Simulation summary

SCAN run on Ga3Rh4SnSr2 in P-4m2, #115, neutral tin antisite on the rhodium site (Sn_{Rh}) (site 1 of 3), 30-atom simulation cell, with respect to the elemental phases (remark: doubtful: it includes the strain energy of another functional's geometry) finished: defect formation energy = 1.34 eV
r²SCAN+SOC run on Ge5Si8Sn in Cm, #8, neutral vacancy on the silicon sublattice (V_{Si}) (site 7 of 8), 28-atom simulation cell, with respect to the elemental phases (remark: doubtful: it includes the strain energy of another functional's geometry) finished: defect formation energy = 2.95 eV
DFT (PBEsol) run on HfGeO4 in C2/c, neutral O vacancy, 24-atom cell, from the pure elements (remark: doubtful: it relaxed to a cell whose proportions differ from the given one's by over 8%) finished: defect formation energy = 4.04 eV
MACE-MPA-0 (machine-learned potential) run on BaSr5Mg4 in P4/mmm, neutral Sr interstitial, 40-atom cell, from the pure elements finished: defect formation energy = 1.91 eV
r2SCAN meta-GGA run on N8Sc5Y3 in P2/m, #10, neutral scandium antisite on the yttrium site (Sc_{Y}) (site 3 of 3), 32-atom simulation cell, with respect to the elemental phases finished: defect formation energy = -0.51 eV
r²SCAN+rVV10 run on MgPdTi in P4/nmm, #129, neutral vacancy on the magnesium sublattice (V_{Mg}), 54-atom simulation cell, with respect to the elemental phases (remark: doubtful) finished: defect formation energy = 1.63 eV
r2SCAN meta-GGA run on RhPt3Pd3 in R-3, neutral Pd-on-Pt antisite, 28-atom cell, from the pure elements finished: defect formation energy = 0.06 eV
r2SCAN meta-GGA run on Se6TiV2, neutral vacancy on the vanadium sublattice (v_{V}) in a sheet, 27-atom simulation cell, with respect to the elemental phases finished: defect formation energy = 4.61 eV
rVV10 run on CuIrCl6 in C2/m, neutral Ir vacancy, 32-atom cell, from the pure elements finished: defect formation energy = 3.70 eV
r²SCAN+rVV10 run on FeN3Sr3 in P6_3/m, #176, neutral interstitial lithium atom (Li_{i}), 28-atom simulation cell, with respect to the elemental phases (remark: doubtful: it includes the strain energy of another functional's geometry) finished: defect formation energy = 1.33 eV
PET-OMAD-S (machine-learned potential) run on BaMo6Te8 in R-3, #148, neutral vacancy on the tellurium sublattice (V_{Te}) (4-fold site), 30-atom simulation cell, with respect to the elemental phases finished: defect formation energy = 2.69 eV
rVV10 run on Hf3Se8Sn in P2/m, #10, neutral interstitial oxygen atom (O_{i}), 24-atom simulation cell, with respect to the elemental phases finished: defect formation energy = -2.03 eV